First-principles data

formula  case  method  remark  result
Si(001)-(2×1) with all other surface sites capped by H  reaction NH3(g) → NH2* + H* (dissociative adsorption; NH2 goes to the Si atom and H to the Ge atom) at the two atoms of one dimer (bare Si and bare Ge), lateral cell area of 2.36 nm²  rev-vdW-DF2//r2SCAN+rVV10  r2SCAN+rVV10 missed its lab check on barriers  forward reaction barrier from the adsorbed state 0.98 eV; E_TS − E(separated reactants) -0.34 eV; E_a,rev 1.44 eV
Si(111):H (1 H per top Si)  etch step (*Si)SiHF2 + HCl(g) → *SiH + SiHClF2(g) (HCl breaking the last Si-Si back bond), 1.15 nm² slab model  HSE06-D3(BJ)//r2SCAN+rVV10 with a ωB97M-V cluster correction  r2SCAN+rVV10 missed its lab check on barriers  ΔE‡ relative to the adsorbed reactants 1.65 eV; energy of the transition state with respect to the infinitely separated reactants 1.44 eV; ΔE‡_rev (adsorbed products → TS) 2.50 eV
a-Si3N4 surface bearing 4.3 NH2 groups and 4.3 NH groups per nm²  reaction NH2* + OctSH → C8H17S* + NH3 (OctSH = 1-octanethiol), slab cell with a surface area of 2.33 nm²  r2SCAN+rVV10  this method missed its lab check on barriers; its edge-sharing tetrahedra may be unusually reactive; one patch of a glass that a learned potential made; the slab has a lower form  transition-state energy relative to the adsorbed state 1.09 eV; energy of the transition state with respect to the separated reactants 0.06 eV
a-SiO2 with a surface OH coverage of 4.1 per nm²  reaction O-H* + Ru(EtCp)(dmpd) → O-Ru(EtCp)* + Hdmpd (Ru(EtCp)(dmpd) = (2,4-dimethylpentadienyl)(ethylcyclopentadienyl)ruthenium) at a full inhibitor layer of acetic acid (bound by AcOH + OH* → C2H3O2* + H2O; 3.4 per nm²), slab cell with a surface area of 1.45 nm²  rev-vdW-DF2//r2SCAN+rVV10  not checked against measurements; crowded by its periodic images; from a constrained structure, not a true saddle; one patch of a glass that a learned potential made; the slab has a lower form  transition-state energy relative to the adsorbed state 1.78 eV